Computed values

When an O atom (bonded to 2 In and 1 Ga; 3.45 Å from the defect) at interstitial H (charge -1; as a hydroxyl; nearest metals Ga at 2.4 Å, In at 2.5 Å, Zn at 2.5 Å, In at 2.8 Å and In at 2.8 Å) in non-crystalline InGaZnO4 formed by cooling at 270 kelvin per picosecond is calculated with LAK on r2SCAN geometries (remark: such values missed their lab check; a learned potential made the glass; metals trap two of the electrons, and in HSE06 such forms are almost never as stable as charge +1; includes a lasting rearrangement of the glass; the sign means little, as η is near 1), the quadrupole coupling C_Q of ¹⁷O is 2.91 MHz.